According to transition-state theory on HSE06-D3(BJ)//r2SCAN+rVV10, the reaction Ru(dmbd)(CO)3 → RuC9H10O3(NH2)* (in which the surface's Si-N bond parts, with what it took from the surface in brackets; Ru(dmbd)(CO)3 = tricarbonyl(2,3-dimethylbutadiene)ruthenium) at a full inhibitor layer of acetic acid (bound by AcOH + NH2* → C2H3O2* + NH3; 4.3 per nm²) on a-Si3N4 surface bearing 4.3 NH2 groups and 4.3 NH groups per nm² (supercell area 1.16 nm², p_gas = 10 Pa) (remark: not checked against measurements; its edge-sharing tetrahedra may be unusually reactive; one patch of a glass that a learned potential made; the slab has a lower form; with estimated vibrations) has a log10 of the net rate per site in s⁻¹, ignoring competing reactions (150 °C) of -15.8, a log10 of the net rate per site in s⁻¹, ignoring competing reactions (250 °C) of -13.4 and a log10 of the net rate per site in s⁻¹, ignoring competing reactions (350 °C) of -12.1.

At the transition-state theory on r2SCAN+rVV10 level, the reaction O-H* + Hf(MeCp)2Me(OMe) → O-Hf(MeCp)2(OMe)* + CH4 (Hf(MeCp)2Me(OMe) = methoxo(methyl)bis(methylcyclopentadienyl)hafnium) at a full inhibitor layer of butylphosphonic acid (bound by BuPO3H2 + OH* → PC4H10O3* + H2O; 3.4 per nm²) on a-SiO2 slab with 4.1 surface OH per nm² (supercell area 1.45 nm², p_gas = 10 Pa) (remark: not checked against measurements; from a constrained structure, not a true saddle; one patch of a glass that a learned potential made; the final products' energy is unknown; the slab has a lower form; with estimated vibrations) shows a log10 of the net rate per site in s⁻¹, ignoring competing reactions (150 °C) of -48.0, a log10 of the net rate per site in s⁻¹, ignoring competing reactions (250 °C) of -39.6 and a log10 of the net rate per site in s⁻¹, ignoring competing reactions (350 °C) of -33.8.

According to transition-state theory on optB88-vdW//r2SCAN+rVV10, the reaction Hf(NEtMe)4 → C12H31HfN4* + H* (by C-H scission; Hf(NEtMe)4 = tetrakis(ethylmethylamido)hafnium) at a full inhibitor layer of trimethoxy(propyl)silane (bound by Si(nPr)(OMe)3 → SiC5H13O2* + CH2O* + ½ H2; 2.0 per nm²) on clean tungsten (110) surface (supercell area 1.48 nm², p_gas = 10 Pa) (remark: not checked against measurements; a product has no bond to the surface, and might desorb; an unconfirmed saddle; assumes that the H is carried off; the inhibitors move aside, over an unknown barrier; with estimated vibrations) has a log10 of the net rate per site in s⁻¹, ignoring competing reactions (150 °C) of -8.9, a log10 of the net rate per site in s⁻¹, ignoring competing reactions (250 °C) of -8.6 and a log10 of the net rate per site in s⁻¹, ignoring competing reactions (350 °C) of -8.4.

At the transition-state theory on rev-vdW-DF2//r2SCAN+rVV10 level, the reaction Ru(dmbd)(CO)3 → C9H9O3Ru* + H* (by C-H scission, on the surface's metal atoms; Ru(dmbd)(CO)3 = tricarbonyl(2,3-dimethylbutadiene)ruthenium) on Ru(0001), with a quarter layer of O in hcp hollows (2×2) (1.01 nm² cell, gas at 10 Pa) (remark: this method missed its lab check on sticking probabilities; assumes that the H is carried off; with estimated vibrations) shows a log10 of the net rate per site in s⁻¹, ignoring competing reactions (150 °C) of -6.5, a log10 of the net rate per site in s⁻¹, ignoring competing reactions (250 °C) of -2.8, a log10 of the net rate per site in s⁻¹, ignoring competing reactions (350 °C) of -0.2 and a log10 of the net rate per site in s⁻¹, ignoring competing reactions (450 °C) of 1.6.

At the transition-state theory on optB88-vdW//r2SCAN+rVV10 level, the reaction Ru(tmm)(CO)3 → Ru(CO)3* + tmm* (Ru(tmm)(CO)3 = tricarbonyl(trimethylenemethane)ruthenium) at a full inhibitor layer of butylamine (bound by BuNH2 → C4H10N* + ½ H2; 6.1 per nm²) on clean copper (111) surface (supercell area 1.48 nm², p_gas = 10 Pa) (remark: not checked against measurements; a surface atom is drawn up, over an unknown barrier; from a constrained structure, not a true saddle; its electronic state is in doubt; the final products' energy is unknown; with estimated vibrations) shows a log10 of the net rate per site in s⁻¹, ignoring competing reactions (150 °C) of -31.9, a log10 of the net rate per site in s⁻¹, ignoring competing reactions (250 °C) of -25.9 and a log10 of the net rate per site in s⁻¹, ignoring competing reactions (350 °C) of -21.8.

At the transition-state theory on optB88-vdW//r2SCAN+rVV10 level, the reaction O-[C8H11O2Si]* + Hf(NMe2)4 → O-Hf(NMe2)3* + [C8H11O2Si]NMe2* (Hf(NMe2)4 = tetrakis(dimethylamido)hafnium) at a full inhibitor layer of trimethoxy(phenyl)silane (bound by SiPh(OMe)3 + H* → SiC8H11O2* + CH4O; 2.5 per nm²) on a-HfO2 slab with 6.7 surface OH per nm² (supercell area 1.19 nm², p_gas = 10 Pa) (remark: not checked against measurements; from a constrained structure, not a true saddle; one patch of a glass that a learned potential made; the final products' energy is unknown; with estimated vibrations) shows a log10 of the net rate per site in s⁻¹, ignoring competing reactions (150 °C) of -51.1, a log10 of the net rate per site in s⁻¹, ignoring competing reactions (250 °C) of -42.9 and a log10 of the net rate per site in s⁻¹, ignoring competing reactions (350 °C) of -37.2.

At the transition-state theory on optB88-vdW//r2SCAN+rVV10 level, the reaction CH3O3S* + H2 → MeSO3H + H* at a full inhibitor layer of methanesulfonic acid (bound by MeSO3H + OH* → CH3SO3* + H2O; 3.6 per nm²) on a-Al2O3 slab with 7.2 surface OH per nm² (supercell area 1.11 nm², p_gas = 10 Pa) (remark: r2SCAN+rVV10 missed its lab check on layers' densities and losses; a lower path may exist; one patch of a glass that a learned potential made; the loss may only thin the layer; the reference surface relaxed to a lower form; the slab has a lower form) shows a log10 of the net rate per site in s⁻¹, ignoring competing reactions (150 °C) of -25.5, a log10 of the net rate per site in s⁻¹, ignoring competing reactions (250 °C) of -19.2, a log10 of the net rate per site in s⁻¹, ignoring competing reactions (350 °C) of -15.0 and a log10 of the net rate per site in s⁻¹, ignoring competing reactions (450 °C) of -12.1.